monoclinic sodium antimony disulfide by r2SCAN -> frequency of the highest phonon mode 343 cm⁻¹, frequency of the highest longitudinal optical (LO) mode at the Γ point 342 cm⁻¹, average phonon frequency ⟨ω⟩ 164 cm⁻¹, Debye temp. (from avg. phonon frequency) 315 K, widest phononic band gap 8 cm⁻¹, zero-point vibrational energy (ZPVE) 30.5 meV/atom
LiAlP2S6 (space group C2/c, #15) by r²SCAN+rVV10 -> frequency of the highest phonon mode 632 cm⁻¹, frequency of the highest longitudinal optical (LO) mode at the Γ point 632 cm⁻¹, average phonon frequency ⟨ω⟩ 288 cm⁻¹, Debye temp. (from avg. phonon frequency) 553 K, widest phononic band gap 91 cm⁻¹, zero-point vibrational energy (ZPVE) 53.6 meV/atom
Sn(PO4)F (space group Pnma, #62) by r2SCAN -> frequency of the highest phonon mode 1204 cm⁻¹, frequency of the highest longitudinal optical (LO) mode at the Γ point 1204 cm⁻¹, average phonon frequency ⟨ω⟩ 465 cm⁻¹, Debye temp. (from avg. phonon frequency) 893 K, widest phononic band gap 363 cm⁻¹, zero-point vibrational energy (ZPVE) 86.6 meV/atom
LiHgPS4 (space group I-4) by r2SCAN -> frequency of the highest phonon mode 578 cm⁻¹, frequency of the highest longitudinal optical (LO) mode at the Γ point 578 cm⁻¹, average phonon frequency ⟨ω⟩ 249 cm⁻¹, Debye temp. (from avg. phonon frequency) 477 K, widest phononic band gap 68 cm⁻¹, zero-point vibrational energy (ZPVE) 46.2 meV/atom